Calculated properties

r²SCAN gives a neutral W-on-Ta antisite in TaW4Mo in P-3m1 (36-atom cell) a D(E) averaged from about 0.4 eV below to about 0.4 eV above E_F of 0.407 states/eV per atom. r²SCAN gives Mn (manganese) in P63/mmc a D(E) averaged from about 0.4 eV below to about 0.4 eV above E_F of 1.280 states/eV per atom. HSE06 gives LaPt4Ag in F-43m a D(E) averaged from about 0.4 eV below to about 0.4 eV above E_F of 0.488 states/eV per atom. HSE06 predicts that a Cd dopant on an Al site (CdAl) in Cr3Si-type triniobium aluminide (with 6.25% cadmium) has a D(E) averaged from about 0.4 eV below to about 0.4 eV above E_F of 0.896 states/eV per atom. r²SCAN predicts that a Se dopant on a P site (SeP) in BaCu4P2 in C2/m (1-in-10 replacement) has a D(E) averaged from about 0.4 eV below to about 0.4 eV above E_F of 0.314 states/eV per atom. HSE06 gives an Er dopant on an Y site (ErY) in Y2HfP3 in P-3m1 (1-in-8 replacement) a D(E) averaged from about 0.4 eV below to about 0.4 eV above E_F of 0.271 states/eV per atom, an electron spin polarization in an energy window around E_F of -31.96 %, a total spin moment per cell of 2.527 Bohr magnetons and a largest on-site spin moment of 2.519 Bohr magnetons. PBEsol gives a Cd dopant on an Ag site (CdAg) in CrAg3Se4 in P-43m (1-in-12 replacement) a D(E) averaged from about 0.4 eV below to about 0.4 eV above E_F of 0.406 states/eV per atom, an electron spin polarization in an energy window around E_F of 60.32 %, a total spin moment per cell of 5.09 Bohr magnetons and a largest on-site spin moment of 1.776 Bohr magnetons. r2SCAN+D3(BJ) predicts that In2Te3 in P-3m1 has a D(E) averaged from about 0.4 eV below to about 0.4 eV above E_F of 0.419 states/eV per atom. r²SCAN predicts that a Zn dopant on a Cu site (ZnCu) in AgCu2Cl4 in P-42m (1-in-8 replacement) has a D(E) averaged from about 0.4 eV below to about 0.4 eV above E_F of 0.546 states/eV per atom, an electron spin polarization in an energy window around E_F of -61.09 %, a total spin moment per cell of 3 Bohr magnetons and a largest on-site spin moment of 0.330 Bohr magnetons. optPBE-vdW predicts that ZnC in P-3m1 has a D(E) averaged from about 0.4 eV below to about 0.4 eV above E_F of 0.137 states/eV per atom. HSE06 predicts that a neutral vacant Ga site (VGa) in Ta2IrGa3 in P63/mmc (36-atom simulation cell) (remark: doubtful: the average over energy may be far from the value at the Fermi level itself, and can even change the other way) has a D(E) averaged from about 0.4 eV below to about 0.4 eV above E_F of 0.420 states/eV per atom. N12-SX gives Sb substituting for Au in Nb3Au2 in I4/mmm (1 in 10) a D(E) averaged from about 0.4 eV below to about 0.4 eV above E_F of 0.395 states/eV per atom. GAM predicts that Ru3Rh4Co7 in P3m1 has a D(E) averaged from about 0.4 eV below to about 0.4 eV above E_F of 1.131 states/eV per atom, an electron spin polarization in an energy window around E_F of -22.15 % and a largest on-site spin moment of 1.924 Bohr magnetons. r²SCAN gives Sc6P2Te3S in P-1 a D(E) averaged from about 0.4 eV below to about 0.4 eV above E_F of 0.450 states/eV per atom. PBEsol gives a Ta dopant on an Os site (TaOs) in Li2NbOsO6 in R-3 (1-in-4 replacement) (remark: not the ground state) a D(E) averaged from about 0.4 eV below to about 0.4 eV above E_F of 0.295 states/eV per atom, an electron spin polarization in an energy window around E_F of 16.22 %, a total spin moment per cell of 5.513 Bohr magnetons and a largest on-site spin moment of 0.748 Bohr magnetons. PBEsol predicts that a Tl dopant on an In site (TlIn) in MgIn2Bi in P4/mmm (1-in-16 replacement) has a D(E) averaged from about 0.4 eV below to about 0.4 eV above E_F of 0.426 states/eV per atom. PBEsol predicts that Zr2AgAuZn4 in Amm2 has a D(E) averaged from about 0.4 eV below to about 0.4 eV above E_F of 0.490 states/eV per atom and an excess enthalpy over a mechanical mixture of Cmcm ZrAuZn2 and Cmcm ZrAgZn2 of 1.866 meV/atom. r²SCAN predicts that an Au dopant on a Ni site (AuNi) in CoNi in P-6m2 (with 8.33% gold) has a D(E) averaged from about 0.4 eV below to about 0.4 eV above E_F of 0.924 states/eV per atom, an electron spin polarization in an energy window around E_F of -72.81 %, a total spin moment per cell of 30.31 Bohr magnetons and a largest on-site spin moment of 1.983 Bohr magnetons. SCAN+rVV10 predicts that N substituting for O (site 3 of 4) in SrLaTi2O6 in Pmn21 (1 in 24) has a D(E) averaged from about 0.4 eV below to about 0.4 eV above E_F of 0.253 states/eV per atom. PBEsol predicts that V6CrGe in Pm-3 has a D(E) averaged from about 0.4 eV below to about 0.4 eV above E_F of 0.923 states/eV per atom. BEEF-vdW predicts that NbPtSi in Pnma has a D(E) averaged from about 0.4 eV below to about 0.4 eV above E_F of 0.570 states/eV per atom. HSE06 predicts that a Re dopant on a Pt site (RePt) (10-fold site) in Pt3Ge2 in Cmcm (1-in-18 replacement) has a D(E) averaged from about 0.4 eV below to about 0.4 eV above E_F of 0.306 states/eV per atom. HSE06 predicts that a Nb dopant on a W site (NbW) (next to 8 W) in Ta4W5 in I4/mmm (1-in-15 replacement) has a D(E) averaged from about 0.4 eV below to about 0.4 eV above E_F of 0.627 states/eV per atom. BEEF-vdW predicts that a neutral vacant Ge site (VGe) (4-fold site) in Sr2Pt4NiGe3 in P-4m2 (30-atom simulation cell) has a D(E) averaged from about 0.4 eV below to about 0.4 eV above E_F of 0.670 states/eV per atom. r²SCAN predicts that a F dopant on an O site (FO) (site 2 of 4) in WTi2IrO8 in Cmm2 (with 12.5% fluorine) has a D(E) averaged from about 0.4 eV below to about 0.4 eV above E_F of 0.397 states/eV per atom. HSE06 predicts that neutral Au on the In site (AuIn) in PdAuAgIn in P42/mmc (32-atom simulation cell) has a D(E) averaged from about 0.4 eV below to about 0.4 eV above E_F of 0.283 states/eV per atom. SG4 gives a neutral Sc vacancy in Sc4RuIr3 in I4/mmm (32-atom cell) a D(E) averaged from about 0.4 eV below to about 0.4 eV above E_F of 0.466 states/eV per atom. PBEsol predicts that a La dopant on an Y site (LaY) (3-fold site) in Y5Ir2Ga in Fmmm (1-in-20 replacement) has a D(E) averaged from about 0.4 eV below to about 0.4 eV above E_F of 0.932 states/eV per atom. PBEsol predicts that neutral H at an interstitial site (H_i) in Ba2CuZnO4 in P4/mmm (32-atom simulation cell) has a D(E) averaged from about 0.4 eV below to about 0.4 eV above E_F of 0.242 states/eV per atom. r2SCAN+rVV10 gives a W dopant on a Ta site (WTa) in TaNb2Rh3 in P4/mmm (1-in-4 replacement) a D(E) averaged from about 0.4 eV below to about 0.4 eV above E_F of 0.744 states/eV per atom. r2SCAN+SOC predicts that a Mo dopant on a Ta site (MoTa) (3-fold site) in Ta3AlC2 MAX phase (1-in-24 replacement) has a D(E) averaged from about 0.4 eV below to about 0.4 eV above E_F of 0.201 states/eV per atom. PBEsol predicts that Sc4Ir2In in R-3m has a D(E) averaged from about 0.4 eV below to about 0.4 eV above E_F of 0.608 states/eV per atom.